DFT results

[LDA+SOC] TiSe2 (space group P63/mmc), sheet, 3 layers: work function φ = 5.66 eV
[HSE06] triclinic In5AlP3As3 (space group P1): computed largest eigenvalue gap in the neighborhood of the Fermi level = 1.259 eV, computed electronic gap between occupied and empty levels = 1.259 eV
[HISS] LaCu2SnSb (space group Cmme), Zn substituting for Cu (5-fold site), 1 in 12: density of states N(E) averaged over approximately E_F ± 0.4 eV = 0.160 states/eV per atom
[BEEF-vdW] monoclinic ZnCuW2S8 (space group C2): density of states N(E) averaged over approximately E_F ± 0.4 eV = 0.346 states/eV per atom
[optB88-vdW] KTaO3 (space group Pm-3m): computed largest eigenvalue gap in the neighborhood of the Fermi level = 2.195 eV, computed electronic gap between occupied and empty levels = 2.195 eV; vs experiment: band gap 3.5 eV (perovskite)
[PBEsol] cubic Pd3Sb2S2 (space group I2_13), V_S (q = 0) center, 28-atom simulation cell: density of states N(E) averaged over approximately E_F ± 0.4 eV = 0.321 states/eV per atom
[BEEF-vdW] tetragonal RhCo2Ni3Al6 (space group P4mm), Ge_Al center (site 4 of 6), site fraction 1/24: density of states N(E) averaged over approximately E_F ± 0.4 eV = 0.436 states/eV per atom, DOS spin polarization near E_F = 6.59 %, largest single-site spin moment (m_max) = 0.275 μ_B
[PBEsol] cubic CuTeSe (001) (space group P2_13), 6.3 Å slab: work function φ = 5.08 eV
[r²SCAN] monoclinic HfTa4Nb2C7 (space group C2/m), V_Ta (q = 0) center (site 2 of 2), 28-atom host supercell, chemical potentials taken from the elemental phases: defect formation energy = 4.45 eV
[PET-MAD-S 1.6 (machine-learned potential)] tetragonal Ti8MoWRh6 (space group I4/mmm): bulk elastic modulus = 163 GPa
[r²SCAN] Sr2CaAg2 (space group P4/mbm), La substituting for Sr, 1 in 12: density of states N(E) averaged over approximately E_F ± 0.4 eV = 0.692 states/eV per atom
[PBEsol] cubic Y6Al2N (space group Fm-3m): V/N = 23.7 A^3/atom